DFT results

With HSE03, we obtain for MgLaScCd (F-43m) a computed bandgap of 0.00 eV.
Calculations on Ti3Mo2Co (P4/mmm) with r2SCAN yield a D(E) averaged from about 0.2 eV below to about 0.2 eV above EF of 1.037 states/eV per atom, a spin polarization around the Fermi energy of 2.70 % and a highest spin magnetic moment among all atomic sites of 1.235 μ_B.
Calculations on Zr3C2 (P-3m1) with PET-MAD-S 1.6 (machine-learned potential) (remark: without LO-TO splitting) yield a maximum zone-center phonon frequency (no LO-TO splitting) of 573 1/cm.
Calculations on RbInS2 (I4/mcm) (fixed KInS2 cell) with PBEsol yield a computed bandgap of 2.18 eV.
With PBEsol, we obtain for Ba3La (P4/mmm) a formation energy of 0.14 eV/atom.
Calculations on BeZn3Te4 (P-43m) (+0.75% biaxial strain in the (111) plane) with r2SCAN (remark: without LO-TO splitting) yield a maximum zone-center phonon frequency (no LO-TO splitting) of 410 1/cm.
Calculations on N2H8AtCl (F-43m) with r2SCAN yield an average high-frequency dielectric constant of 3.124, an orientationally averaged refractive index in the long-wavelength limit of 1.767 and an optical anisotropy Δn (ne − no) of 0.000.
With WC, we obtain for B2 AuMg ((001)-plane biaxial strain: +2.25%, cell clamped out of plane) (remark: without LO-TO splitting) a maximum zone-center phonon frequency (no LO-TO splitting) of 196 1/cm.
Calculations on TiNb3Ru (R3m) with SCAN (remark: doubtful: it includes the strain energy of another functional's geometry) yield a ΔE_mix vs. R-3m Ti4Ru and R-3m Nb4Ru of 31.43 meV atom⁻¹.
Calculations on Ga3Al2N2P3 (R3m) with r²SCAN-L yield a formation energy of -0.43 eV/atom.
With vdW-DF2, we obtain for AlB2-type ScB2 a formation energy of -0.75 eV/atom. Measurements on it find a formation enthalpy of -307 kJ/mol (AlB2 type, solution calorimetry).
Calculations on Y2ZnPt3 (R-3m) (fixed Y2ZnNi3 cell) with PBEsol yield a computed bandgap of 0.00 eV.
With PBEsol+SOC, we obtain for MgZr3 (Pm-3m) a V/N of 21.6 Å^3/atom.
With PBEsol, we obtain for Cd4SeO3 (Cm) a V/N of 17.3 Å^3/atom.
Calculations on Sr2Ag3 (Immm) with optB86b-vdW yield a D(E) averaged from about 0.2 eV below to about 0.2 eV above EF of 0.506 states/eV per atom.
With r2SCAN, we obtain for B2NAs (P-4m2) (5 GPa) (remark: without LO-TO splitting) a maximum zone-center phonon frequency (no LO-TO splitting) of 876 1/cm.